First-principles data

Si0.5Ge0.5(100)-(2×1), with one Cl on each dimer atom versus amorphous SiO2 with 4.1 OH per nm², initial uptake of SiHCl3 with no inhibitor, precursor at 10 Pa
functional: transition-state theory on HSE06-D3(BJ)//r2SCAN+rVV10 (no better than guessing on published processes)
remark: r2SCAN+rVV10 missed its lab check on sticking probabilities; first steps on ideal surfaces, not a film's selectivity; one patch of a glass that a learned potential made; the limits are for a further step that takes 1 s or no time; the slab has a lower form; this approach missed its lab check on selectivity; uptake on Cl-terminated SiGe may be too low
low end of the range for log10 of the rate of uptake on Cl-capped SiGe normalised to that on SiO2 at 400 °C: -19.5
low end of the range for log10 of the rate of uptake on Cl-capped SiGe normalised to that on SiO2 at 500 °C: -18.5
low end of the range for log10 of the rate of uptake on Cl-capped SiGe normalised to that on SiO2 at 600 °C: -17.7
upper bound of the log10 uptake rate on chlorine-terminated SiGe relative to SiO2 at 400 °C: -8.1
upper bound of the log10 uptake rate on chlorine-terminated SiGe relative to SiO2 at 500 °C: -6.9
upper bound of the log10 uptake rate on chlorine-terminated SiGe relative to SiO2 at 600 °C: -5.9